Compound	Case	Theory	Remark	Result
Si(100)-(2×1):Cl (one Cl on each dimer atom) with 6.8 Cl per nm² replaced by F	1.18 nm² cell	HSE06//r2SCAN+rVV10	r2SCAN+rVV10 missed its lab check on level shifts	highest occupied level of the slab (relative to vacuum) -7.08 eV; lowest unoccupied level of the slab (relative to vacuum) -5.41 eV
amorphous Si3N4 with 4.3 NH2 and 4.3 NH per 100 Å² of surface	inhibitor layer of acetic acid (bound by AcOH + NH2* → C2H3O2* + NH3), 1.16 nm² cell, 0.9 molecules per nm²	r2SCAN+rVV10	one patch of a glass that a learned potential made; the slab has a lower form	highest occupied level of the slab (relative to vacuum) -4.59 eV; lowest unoccupied level of the slab (relative to vacuum) -0.73 eV
α-cristobalite SiO2(101) with 4.9 Cl per nm²	inhibitor layer of aniline (bound by aniline + Cl* → C6H6N* + HCl), 1.63 nm² cell, 0.6 molecules per nm²	r2SCAN+rVV10	this layer may not form	highest occupied level of the slab (relative to vacuum) -5.58 eV; lowest unoccupied level of the slab (relative to vacuum) -1.67 eV
bare Ge(100), with buckled dimers (p(2×2))	etch step SF4(g) → F (on 1 Ge) + SF3 (on 1 Ge) (SF4 breaking its S-F bond), 1.28 nm² cell	r2SCAN+rVV10	its k-points omit Γ, so the gap may be too wide	highest occupied level of the slab (before the step, relative to vacuum) -4.99 eV; lowest unoccupied level of the slab (before the step, relative to vacuum) -4.58 eV